DFT results

orthorhombic Zr-In-Al-Ga compound Zr$_{4}$In$_{2}$AlGa (Cmmm, No. 65) (biaxially strained by +1% in the (001) plane) was studied in PET-OMat-S (machine-learned potential), where its cell volume per atom equals 20.9 Å^3/atom.

Within r2SCAN+D3(BJ), C12H14N4O2 (P21/c) (at 3 GPa) (remark: doubtful) is found to have a harmonic mean of the directional hole effective masses of 5.937 m0.

Within MACE-MPA-0 (machine-learned potential), rhombohedral Zn$_{3}$Al$_{2}$Se$_{6}$ (zinc aluminum selenide) (R3, No. 146) is found to have a cell volume per atom of 24.8 Å^3/atom.

Within PBEsol, tetragonal CaZrN$_{2}$ (calcium zirconium nitride) (P4/mmm, No. 123) (P2/m-type order, 67% pairs of dissimilar atoms) is found to have an electronic DOS in a window of about ±0.4 eV centered on the Fermi energy of 0.178 states/eV per atom and a configurational energy (R$\bar{3}$m ordering taken as zero) of 233.3 meV/atom.

orthorhombic Pd$_{2}$B (palladium boride) (Pnnm, No. 58) (uniaxial strain ∥ [010]: -2.4%) was studied in HSE06, where its computed E$_{g}$ equals 0.00 eV.

Within PBEsol, chalcopyrite CdSnAs$_{2}$ (biaxially strained by -0.75% in the (110) plane) is found to have an elastic strain energy of 1.095 meV/atom and an average in-plane stress (σ$_{xx}$ + σ$_{yy}$)/2 (tensile > 0) of -0.757 GPa.

Within PET-OMat-S (machine-learned potential), tetragonal YRu$_{2}$AsP (I4mm, No. 107) (remark: without LO-TO splitting) is found to have a highest-frequency Γ mode without LO–TO splitting of 372 cm-1.

Within AM05, tetragonal IrAlO$_{4}$ (iridium aluminum oxide) (I4$_{1}$md, No. 109) is found to have a computed E$_{g}$ of 0.00 eV.

orthorhombic YAuSnS$_{3}$ (yttrium gold tin sulfide) (Cmcm, No. 63) (biaxially strained by +0.75% in the (001) plane) was studied in r²SCAN, where its electron effective mass m* equals 0.45 m0.

Within HSE06, La2FeTe (R-3m) is found to have a computed E$_{g}$ of 0.00 eV.

rhombohedral HgZn$_{6}$Se$_{7}$ (mercury zinc selenide) (R3m, No. 160) was studied in Stillinger-Weber (force field), where its Hill-averaged shear modulus G$_{H}$ equals 25.81 GPa, its VRH Young's modulus equals 67.96 GPa, its elastic stiffness constant C$_{11}$ equals 102.3 GPa, its elastic stiffness constant C$_{12}$ equals 45.88 GPa, its elastic stiffness constant C$_{13}$ equals 40.90 GPa and its elastic stiffness constant C$_{33}$ equals 96.77 GPa.

orthorhombic Y$_{6}$Rh$_{2}$Al$_{5}$InGe$_{4}$ (Amm2, No. 38) was studied in MS-B86bl, where its electronic DOS in a window of about ±0.4 eV centered on the Fermi energy equals 0.304 states/eV per atom.

Within r2SCAN+rVV10, Pb3Sb2O8 (C2/m) (+3% biaxial strain in the (001) plane) is found to have an electron effective mass m* of 0.39 m0.

Within PBEsol, monoclinic K$_{3}$AsP$_{2}$ (C2/c, No. 15) (uniaxial strain ∥ [100]: -0.8%) (remark: doubtful) is found to have an electron effective mass m* of 1.54 m0.

Within mBEEF, Co5Al4 (I4/mmm) (remark: doubtful) is found to have a net magnetic moment μ of 0.50 μ_B/atom.

tetragonal W-Co-Al compound WCo$_{4}$Al$_{5}$ (P4/mmm, No. 123) was studied in r2SCAN+rVV10, where its net magnetic moment μ equals 0.10 μ_B/atom.

Within HSE06+D3, triclinic C$_{6}$H$_{3}$I$_{2}$NSe$_{3}$ (P$\bar{1}$, No. 2) (uniaxial strain ∥ [010]: +3%) is found to have a computed smallest valence-to-conduction band gap at the same k-point of 1.061 eV, an elastic strain energy of -0.016 meV/atom and a uniaxial stress σ (positive in tension) of 0.173 GPa.

Within HSE06, tetragonal Ti-Cu compound Ti$_{2}$Cu$_{3}$ (I4/mmm, No. 139) (+1% biaxial strain in (001), no Poisson relaxation) (remark: doubtful: the k-mesh, or the interpolation on it, may be too coarse) is found to have a net magnetic moment μ of 0.31 μ_B/atom.

ZnCN2 (R-3m) was studied in MN12-SX, where its computed smallest valence-to-conduction band gap at the same k-point equals 4.401 eV.

Within r²SCAN, rhombohedral MgV$_{2}$ZrO$_{6}$ (magnesium vanadium zirconium oxide) (R3, No. 146) (ferromagnetic) is found to have a net magnetic moment μ of 0.40 μ_B/atom.

trigonal Ti$_{3}$V$_{3}$C$_{4}$ (titanium vanadium carbide) (P3m1, No. 156) was studied in PET-OMat-S (machine-learned potential), where its cell volume per atom equals 11.5 Å^3/atom.

Within PBEsol, tetragonal Ag-Co compound AgCo (P4/mmm, No. 123) is found to have an electronic DOS in a window of about ±0.2 eV centered on the Fermi energy of 1.224 states/eV per atom, a ⟨v$_{F}$⟩ of 2.793 10⁵ m/s, a spin polarization P close to the Fermi level of -76.86 % and a maximum site-projected spin moment of 1.749 μB.

Within PBEsol, Ba2Mo2NO5 (P4/mmm) is found to have an electronic DOS in a window of about ±0.2 eV centered on the Fermi energy of 0.247 states/eV per atom, a Hill-averaged shear modulus G$_{H}$ of 113.5 GPa, a VRH Young's modulus of 285.8 GPa, an elastic stiffness constant C$_{11}$ of 369.6 GPa, an elastic stiffness constant C$_{12}$ of 123.2 GPa and an elastic stiffness constant C$_{13}$ of 107.0 GPa.

triclinic C$_{18}$H$_{12}$P$_{4}$ (P$\bar{1}$, No. 2) (under 1 GPa) was studied in rev-vdW-DF2, where its harmonic mean of the directional hole effective masses equals 1.049 m0.